Simulation summary

Formula, Space group, Case, Functional, Remark, Result
ZrTi₃O₈, "P4̄m2, tetragonal", "-3.6% biaxial strain in the (110) plane, other dimensions held", GLLB-SC, doubtful, hole mass (harmonic mean over directions) 2.054 m_e
sodium yttrium bromide, "Fm3̄m, cubic", at 4 GPa, DFT (r2SCAN), -, lattice constant a 10.61 Å; density 3.542 g/cm³; mean distance to the nearest neighbour 2.857 Å; shortest distance from Y to its first shell of neighbours 2.680 Å; longest distance from Y to its first shell of neighbours 2.680 Å; change in volume -13.33 %
TaMo₃As₄, "P6̄m2, hexagonal", -, PW91, -, density of states within about 0.2 eV of the Fermi level 0.407 states/eV per atom
MoAg, "Cmmm, orthorhombic", +1.2% biaxial strain in the (010) plane, PW91, doubtful: it relaxed to a cell whose proportions differ from the given one's by over 8%, volume 17 Å³/atom
AgP₂BiSe₆, -, "2D sheet, -3% biaxial strain in its plane", PET-MAD-S 1.6 (machine-learned potential), -, "energy relative to the unstrained cell 11.63 meV/atom; mean in-plane stress, positive in tension -1.655 N/m"
Hf5CN4, R-3m, +0.75% uniaxial strain along [1-100], DFT (PBE), -, volume 12 Å³/atom
MoVS₄, "P6̄m2, hexagonal", +1% biaxial strain in the (0001) plane, PBE+D3(BJ), -, "density of states within about 0.2 eV of the Fermi level 0.302 states/eV per atom; spin polarisation near the Fermi level -44.55 %; largest spin moment on one atom 0.730 μB; energy relative to the unstrained cell 2.495 meV/atom; mean in-plane stress, positive in tension 2.491 GPa"
Nb₅N₆, "P6₃/mcm, hexagonal", +2% biaxial strain in the (11-20) plane, DFT (PBE), -, calculated band gap 0.0 eV